DFT results

We ran r2SCAN+D3(BJ) on a neutral Al vacancy (7-fold site) in Al7Cu2Y2La in C2/m, #12 (36-atom simulation cell, with respect to the elemental phases) and found that its formation energy is 2.38 eV.

We ran hybrid DFT (HSE06) on Al4CrHf in Pmma, #51 and found that its N(E) within ~0.4 eV of EF is 0.330 states/eV per atom, its spin polarization P close to the Fermi level is -31.64 % and its maximum local spin moment is 2.525 Bohr magnetons.

When Si on the N site in AgH4WNS4 in I-4, #82 (sublattice concentration 1/4) is calculated with vdW-DF (remark: doubtful: it includes the strain energy of another functional's geometry), the substitution energy E_sub is 2.97 eV.

When Al2GaP3 in P3m1, #156 is calculated with DFT (r2SCAN), the calculated largest eigenvalue gap in the neighborhood of the Fermi level is 1.869 eV and the calculated gap between the highest occupied and lowest unoccupied levels is 1.869 eV.